First-principles data

Task: estimate the HSE06 hybrid DFT result for Cs2SnHgBr6 (space group R-3) (+2.4% biaxial strain in the (0001) plane).
Answer: volume 38.2 Å³/atom

Q: What does HSE06 hybrid DFT give for CaZnP (space group C2/m) (+2% uniaxial strain along [010])?
A: The volume is 21.6 Å³/atom.